## MgZn3S3Se (P3m1), (11-20) surface, 7.8 Å film
MS1 results
theoretical bandgap: 3.01 eV

## ordered Hf$_{0.5}$Zr$_{0.5}$N (P321)
PBEsol results
theoretical bandgap: 0.00 eV